DFT results

1. Cl substituting for Ru at the Σ3 (112)[1-10] symmetric tilt grain boundary in RuAl with the CsCl structure, most open Ru substitutional site, solute coverage 1/0.87 nm⁻²: r2SCAN meta-GGA (remark: not checked against measurements; the host has moments that may be an artifact) impurity segregation energy with respect to a substitutional lattice site in bulk RuAl (negative if bound) -0.69 eV